Within harmonic transition-state theory on RPBE//rev-vdW-DF2, the reaction CH3CO* → CH3* + CO* on Rh(111) is found to have a log10 of the rate constant of the forward reaction in s⁻¹ at 200 °C of 0.0, a log10 of the rate constant of the forward reaction in s⁻¹ at 300 °C of 2.2, a log10 of the rate constant of the forward reaction in s⁻¹ at 400 °C of 3.8 and a log10 of the reverse rate coefficient in s⁻¹ per surface site at 300 °C, for unit coverages of the reacting species of -1.0.
Within r2SCAN meta-GGA, an In atom (neighbours O at 2.08, 2.09, 2.09 and 2.11 Å; nearest metal Zn at 2.99 Å; 2.49 Å from the defect) at an O vacancy (charge +1; the missing O was bonded to 1 In and 4 Zn; nearest metals Zn at 2.0 Å, Zn at 2.0 Å, Zn at 2.0 Å, In at 2.5 Å and Zn at 2.7 Å) in amorphous ternary oxide containing indium and zinc in a mole ratio of 1 to 5 (remark: not checked against measurements; a learned potential made the glass; it may ionize in a larger cell; this method's Ga and In couplings were 30 to 70% too small in two measured radicals; the isotropic part lacks core polarization; this form is never the stable one in HSE06) is found to have an isotropic ¹¹⁵In HFCC of 121 MHz, a smallest-magnitude principal value of the ¹¹⁵In hyperfine tensor of 116 MHz, a principal hyperfine parameter Aii of ¹¹⁵In (second largest in magnitude) of 116 MHz and a ¹¹⁵In hyperfine coupling tensor principal component (largest in magnitude) of 133 MHz.
The reaction N-H* + Ru(EtCp)(dmpd) → N-Ru(EtCp)* + Hdmpd (first ligand exchange; dmpd = 2,4-dimethylpentadienyl) on β-Si3N4(0001) with mixed NH2 (6.0 per nm²) and NH (6.0 per nm²) termination (1.50 nm² surface cell) was studied in r2SCAN+rVV10 (remark: not checked against measurements), where its adsorption energy before reaction (negative if bound) equals -0.73 eV, its net reaction energy including product desorption, from separated reactants to separated products equals 1.28 eV, its energy of the separated products relative to the separated reactants, at the best site found equals 1.16 eV, its energy change from separated reactants to products still adsorbed on the surface equals 0.62 eV and its ΔE_des of the gaseous product equals 0.66 eV.
An O atom (bonded to 2 Ga and 1 Zn at 1.80 to 1.91 Å) in amorphous InGaZnO4 of low density (5.24 g/cm³) (defect-free, quenched sample 2) was studied in r2SCAN meta-GGA (remark: such values missed their lab check; a learned potential made the glass), where its ¹⁷O NMR quadrupolar coupling parameter C_Q equals 5.46 MHz and its η (EFG) equals 0.43.
Within rev-vdW-DF2//r2SCAN+rVV10, the reaction [C2H3O2]* + HfCl4 → Cl* + [C2H3O2]HfCl3* at a full inhibitor layer of acetic acid (bound by AcOH + OH* → C2H3O2* + H2O; 3.9 per nm²), less one molecule per cell, on a-Ta2O5 with an OH site density of 4.7 sites/nm² (1.27 nm² supercell) (remark: not checked against measurements; from a constrained structure, not a true saddle; one patch of a glass that a learned potential made; the slab has a lower form) is found to have a transition-state energy relative to the separated reactants of -1.50 eV and an activation energy Ea referenced to the adsorbed state of 0.20 eV.
The etch step (*O)2SiF2 + HCl(g) → (*O)SiClF2 + *OH (HCl breaking the Si-O back bond; once the site has reacted with 1 HF) on amorphous SiO2 with a surface OH concentration of 4.1 × 10¹⁴ cm⁻² (site with one Si atom initially bonded to two F (1.57, 1.57 Å) and two O (1.61, 1.61 Å), 1.45 nm² surface cell) was studied in rev-vdW-DF2//r2SCAN+rVV10 (remark: not checked against measurements; one patch of a glass that a learned potential made; one site of one small amorphous model; the surface is metastable, as it has a lower form), where its adsorption energy before reaction (negative if bound) equals -0.48 eV, its ΔE from the separated reactants to the product equals -0.03 eV and its energy change of reaction from isolated reactants to product, best site found equals -0.13 eV.
Hf impurity at the coincidence interface of (111)-oriented Cu and (0001)-oriented Ru (solute coverage 1 atom per 0.72 nm², 13:12 coincidence cell, 16.1° rotation, Ru strained -2.7% and -2.7%) was studied in DFT (PBEsol) (remark: not checked against measurements; an idealized interface, with no sites tried inside the Ru), where its lowest segregation energy, referenced to a substitutional site in bulk Cu (negative values favour segregation) equals -0.91 eV.
The reaction Mo(CO)6 → Mo(CO)5* + CO* at a full inhibitor layer of benzenethiol (bound by PhSH → C6H5* + S* + ½ H2; 2.0 per nm²) on clean Mo(110) (1.54 nm² supercell) was studied in r2SCAN+rVV10, where its d_short(Mo-C) of the reacting pairs at the TS equals 2.04 angstrom and its longer forming-or-breaking Mo-C distance at the TS equals 2.52 angstrom.
initially clean Al(111) after adsorption of 4.8 S atoms per nm² (0.83 nm² surface cell) was studied in RPBE//r2SCAN+rVV10 (remark: r2SCAN+rVV10 missed its lab check on level shifts), where its Φ equals 4.56 eV and its Φ(modified) − Φ(unmodified) equals 0.54 eV.
The reaction Cu(N2H4)* + 2 Cl* → Cu vacancy + CuCl2(N2H4)(g) at a top Cu atom (originally bonded to 4 Cl) on CuCl2(001) (1.67 nm² surface cell) was studied in HSE06-D3(BJ)//r2SCAN+rVV10 (remark: not checked against measurements; a lower magnetic state may exist; a state may be metastable; its electronic state is in doubt), where its etch product desorption energy equals 2.53 eV.
the surface reaction CH3CHCH* → CH3CCH* + H* on the Si-terminated PtSi(011) surface (axes b < a < c) was studied in optB88-vdW//rev-vdW-DF2 (remark: the same calculation in rev-vdW-DF2 missed its lab check), where its ETS − EIS, with the adsorbed reactant as initial state equals 1.56 eV.
Within rev-vdW-DF2, AlCpCl adsorbed on Al-terminated θ-CuAl2(001) is found to have a net adsorbate charge (Bader partitioning of the electron density) of -0.65 e, a ΔWF on adsorption, 1.46 nm² per adsorbate of -0.19 eV and a highest harmonic vibrational frequency of the adsorbate of 3153 cm-1.
F occupying the oxygen site in amorphous 1:2:1 In-Ga-Zn oxide (3-fold O site, pre-defect distances 1.87/1.91 Å to Zn and 1.99 Å to In) was studied in r2SCAN meta-GGA (remark: a learned potential made the glass; not checked against measurements; one site in one model; the ion has left its site, so it's more like an interstitial near a neutral vacancy; includes a lasting rearrangement of the glass), where its (+/-) defect level below the bottom of the conduction band equals -0.39 eV.
Within optB88-vdW//rev-vdW-DF2, an adlayer of Cp on Ir(111) (1.61 nm² cell) (remark: not checked against measurements; at best metastable in rev-vdW-DF2; a forced packing, past saturation) is found to have an average formation energy per adsorbate at a coverage of 5.0 nm⁻², relative to gas-phase CH4 and H2 of 5.89 eV.
A B_Be center in wurtzite beryllium monoxide (direction-averaged, q = +1, n_def = 1e20 cm⁻³, carrier-phonon scattering not included) was studied in HSE06 (partly with r2SCAN force constants) + T-matrix and Boltzmann transport (remark: the same calculation in r2SCAN missed its lab check on dopants that give free carriers; the defect's scattering is probably a little low), where its phonon thermal conductivity degradation (T = 300 K) equals 28 % and its 300 K thermal resistivity rise due to defects equals 1.0 m K/kW.
Within LAK on r2SCAN geometries, β-Ga2O3 (C2/m) with Al on 8.33% of the Ga sites (3.2×10²¹ cm⁻³) (periodic array of neutral dopants, site beside 6 O, at the undoped r2SCAN lattice, site symmetry m, no spin-orbit coupling) (remark: the same calculation in HSE06 missed its lab check; another form is close in energy, and other methods may prefer it) is found to have a calculated doped-minus-undoped band gap difference using the host-like band edges of 0.044 eV.
The (v_O + v_O) complex in HfSiO4 (hafnium(IV) silicate) (I4_1/amd) (most favourable atomic arrangement for each defect charge) was studied in DD-r2SCAN (remark: not checked against measurements), where its defect relaxation volume in charge state +2 at EF = E_VBM equals 0.1 Å^3, its relaxation volume of the defect with charge +2, electron chemical potential at the CBM equals 7.9 Å^3, its biaxial strain coefficient of the formation energy ((001) plane, tensile strain positive) in charge state +2, Fermi energy at the valence-band maximum equals -65 meV/%, its strain derivative of the defect formation energy for uniaxial stress along [100] (tensile strain positive), charge state +2, EF at the VBM, minimum over defect orientations equals -98 meV/% and its maximum strain derivative of the defect formation energy over orientations, uniaxial tension along [100], charge state +2, Fermi level at the VBM equals 36 meV/%.
an extra In atom in borosilicate glass with four B to 15 Si (in the +1 charge state, mean over the most stable site of each cell) was studied in r2SCAN meta-GGA (remark: the glass is a bond-switching model), where its QTAIM charge of In equals 0.93 e and its total magnetization equals 0 μ_B.
A Mo atom (in ClMoO2; bonded to 2 O and Cl, and to 2 O of the surface) of the adsorbed product of the step MoO2Cl2 → MoO2Cl* + Cl* on bare (10-10) facet of hexagonal wurtzite ZnO (surface coverage 0.75 nm⁻²) was studied in r2SCAN ΔSCF on r2SCAN+rVV10 geometries (remark: its lab check passed, but had no case like this; its calibration, in a metal, may not carry over; the product may have lower forms; less sure, as electrons probably drifted into a level that the hole pulls down; functionals disagree widely; less sure for a transition metal in a compound), where its Mo 3d5/2 binding energy (referenced to the vacuum level of the adsorbate-free surface, calibrated to one measured line) equals 237.59 eV.
Within r2SCAN on r2SCAN+rVV10 geometries, an O atom (bonded to H and C, and to Ru of the surface) of intact adsorbed HCOOH on bare (110) face of RuAl (surface coverage 1.00 nm⁻²) (remark: at best metastable, as a reacted form is lower) is found to have a Bader charge on O in the ground state of -1.15 e, a final-state Bader charge of O, including the core-hole charge of -0.81 e and a Bader electrons gained by the adsorbate upon core-hole creation (overestimates the charge transfer) of 0.58.
A Zn atom (with a share of the trapped electrons; neighbours O at 1.95 and 1.99 Å; nearest metal Zn at 2.39 Å; 1.36 Å from the defect) at an O vacancy (charge 0; the missing O was bonded to 4 Zn; nearest metals Zn at 1.4 Å, Zn at 1.9 Å, Zn at 1.9 Å, Ga at 3.3 Å and Zn at 3.5 Å) in amorphous ternary oxide containing gallium and zinc in a mole ratio of 1 to 5 was studied in LAK ΔSCF on r2SCAN geometries (remark: not checked against measurements; a learned potential made the glass), where its ΔBE(Zn 2p) relative to the Zn mean in the defect-free film equals 0.62 eV.
Within r2SCAN meta-GGA, a H_i center in diamond cubic elemental silicon (Fd-3m) (most favourable atomic arrangement for each defect charge) is found to have a (+/-) defect level above the top of the valence band of 0.55 eV, a pressure coefficient of ε(+1/-1) − EV of -28 meV/GPa and a pressure coefficient of EC − ε(+1/-1) of 10 meV/GPa.
Within r2SCAN meta-GGA, an O atom (bonded to 1 In, 1 Ga and 2 Zn; 2.56 Å from the defect) at an O vacancy (charge 0; the missing O was bonded to 3 In and 1 Zn; nearest metals In at 1.9 Å, In at 2.0 Å, In at 2.4 Å, Zn at 2.7 Å and Ga at 3.6 Å) in amorphous In-Ga-Zn oxide (In:Ga:Zn = 4:1:1) (remark: not checked against measurements; a learned potential made the glass; it may ionize in a larger cell; with the core hole its sign may differ) is found to have an initial-state contribution to the O 1s binding energy shift from the average over O atoms in the defect-free film of -0.01 eV and an initial-state chemical shift of the O 1s XPS binding energy from the same atom's defect-free value of 0.32 eV.
The reaction Si-CH3 + H2O → Si-OH + CH4 of one molecule with one Si-CH3 bond in hydrogenated amorphous silicon carbonitride (SiCN:H) with 39% H (modelled as Si36N22C28H54) (at one 1.87 Å bond picked as typical, with the attacked Si bonded to 1 H and 3 C, and the leaving C to 3 H and 1 Si at angles of 105°, 113° and 114° to the bond, at the transition state) was studied in r2SCAN+rVV10 (remark: the glass is a bond-switching model), where its atoms-in-molecules (AIM) charge on the Si undergoing attack equals 2.76 e, its atoms-in-molecules (AIM) net charge of the leaving carbon equals -0.63 e, its Bader charge q of the O from the incoming molecule equals -1.34 e and its Bader charge q(H) of the transferred atom equals 0.49 e.
An In atom (bonded to 5 O at 2.12 to 2.18 Å) in amorphous oxide with a metal composition of In:Ga:Zn = 2:2:1 (melt-quench model no. 1, without defects) was studied in HSE06 on r2SCAN geometries (remark: such values missed their lab check, which had only other elements; a learned potential made the glass), where its ¹¹⁵In nuclear quadrupole coupling constant (C_Q) equals 313 MHz.
N on Ge's site next to interstitial H in diamond-cubic Ge (Fd-3m) (in its lowest form at each charge) was studied in HSE06 hybrid DFT (remark: unreliable, as a carrier is only weakly bound; a charge isn't stable at this strain), where its Fermi level above EV at which the stable charge state changes between 0 and -1, for a hydrostatic volume change of +1.5% equals 0.688 eV, its (0/-1) transition level above the valence band maximum under +2% biaxial (001) in-plane strain, for the lowest-energy orientation equals 0.464 eV, its (0/-1) charge transition level above the VBM at -1% strain under uniaxial stress along [110], most favorable defect orientation equals 0.693 eV and its (0/-1) charge transition level above the VBM at +1% strain under uniaxial stress along [110], most favorable defect orientation equals 0.690 eV.
Within RPBE ΔSCF on r2SCAN+rVV10 geometries, a C atom (bonded to 2 N and C; one of 2 alike) of gaseous bis(N,N'-diisopropylacetamidinato)magnesium (Mg(iPr-amd)2) (molecule in vacuo) (remark: its lab check passed, but lacked some of these elements) is found to have a C 1s binding energy (referenced to the vacuum level, calibrated to one measured line) of 291.39 eV and a C 1s chemical shift referenced to the carbon atom bonded to 4 H in the free CH4 molecule of 0.55 eV.
dissociation of surface-bound cyclo[CH2CH2CH2CHCH] into cyclo[CH2CH2CHCHCH]* and H* on Mo5Si3(110) terminated by Si was studied in RPBE//rev-vdW-DF2, where its ETS − EIS, with the adsorbed reactant as initial state equals 1.09 eV and its apparent activation energy relative to the gas-phase reactant equals 0.53 eV.
the reaction HfF2(g) → HfF(g) + F(g) was studied in CCSD(T)//ωB97X-D3(BJ) (remark: not checked against measurements; the spin-orbit correction may lower a closed shell slightly too much), where its bond dissociation energy (BDE) at 0 K equals 6.80 eV.
Vacancies created by randomly removing V atoms in V3Si (trivanadium silicide) (Pm-3n) (V-site fraction 8%, overall site fraction 6.2/100) was studied in DFT (PBEsol), where its atomic RMSD from ideal lattice sites equals 0.10 angstrom and its largest principal strain against the perfect crystal at equal volume (in any cell, uncertain by up to 2 points) equals 0.7 %.
An F atom (bonded to Ta, and to Al of the surface) of intact adsorbed TaF5 on amorphous Al2O3 with 7.2 OH per nm² (coverage 0.90 per nm²) was studied in r2SCAN on r2SCAN+rVV10 geometries (remark: one small patch, and a learned potential made the glass; the surface is metastable, as it has a lower form; a bond of the surface opens), where its Bader charge on F in the ground state equals -0.80 e, its final-state Bader charge of F, including the core-hole charge equals -0.03 e and its Bader electrons gained by the adsorbate upon core-hole creation (overestimates the charge transfer) equals 0.16.
the gas-phase dissociative ionization e⁻ + Ge2H4 → GeH2⁺ (as loosely held pieces) + GeH2 + 2 e⁻ (parent molecule: digermene) was studied in CCSD(T)//ωB97X-D3(BJ) (remark: not checked against measurements), where its thermochemical reaction threshold ΔE(0 K) equals 10.79 eV.